Calculations on Ag$_3$CrF$_7$ (Cmmm) with r²SCAN+U yield a per-atom electron population of the occupied Ag(4d) states of 9.7, a band center ε_4d − E$_F$ of occupied Ag states of -1.64 eV, a per-atom electron population of the occupied Cr(3d) states of 3.8, a band center ε_3d − E$_F$ of occupied Cr states of -2.97 eV, a per-atom electron population of the occupied F(2p) states of 5.7 and a band center ε_2p − E$_F$ of occupied F states of -4.51 eV.
With r2SCAN, we obtain for Cs$_2$Ca$_2$Si$_3$O$_9$ (Pc) a calculated E$_g$ (direct) of 5.00 eV.
Calculations on CrO(PO$_4$) (Cc) with HSE06 yield a calculated energy gap of 3.45 eV.
With r2SCAN, we obtain for LaVNiP$_2$ (I$\bar{4}$m2) a calculated energy gap of 0.00 eV.
Calculations on La$_5$PdAg$_4$ (P4/mmm) with r2SCAN yield a worst-axis resistivity scaling figure of merit ρ$_0$ × λ of 15.4 ×10⁻¹⁶ Ω m².
With r2SCAN, we obtain for Ta$_4$Nb$_4$Mo$_3$ (C2/m) a distance between the nearest niobium and molybdenum atoms of 2.74 Å and a distance between the nearest tantalum and molybdenum atoms of 2.76 Å.
With r²SCAN+rVV10, we obtain for C$_{16}$H$_{14}$O$_2$ (P2$_1$) an E$_{hull}$ of 210 meV/atom, an E$_{coh}$ of 5.15 eV/atom and a density ρ of 1.35 g/cm3.
With r²SCAN+U+rVV10 shifted to the HSE06 gap, we obtain for PbFeBrCl$_4$ (P$\bar{1}$) a refractive index at 589 nm in a direction 42° from the b axis of 2.03, a refractive index at 589 nm at 19° to the c axis of 2.13 and a refractive index at 589 nm in a direction 38° from the a axis of 2.19.